Calculated properties

[rev-vdW-DF2] free-standing 2H-MoS2 monolayer with an Ni interstitial inside the layer (remark: the same atoms are lower as another defect; not checked against measurements): formation energy when neutral (from fcc Ni) = 6.35 eV
[rev-vdW-DF2] Sc_ad on free-standing ML 2H-WS2 (remark: not checked against measurements): formation energy when neutral (from hcp Sc) = 2.26 eV
[rev-vdW-DF2] Se_W in free-standing monolayer 2H-WSe2 under 2% biaxial compressive strain (remark: not checked against measurements): formation energy when neutral (from solid Se and bcc W) = 5.21 eV, formation energy when neutral (W-rich) = 5.93 eV, formation energy when neutral (Se-rich) = 3.76 eV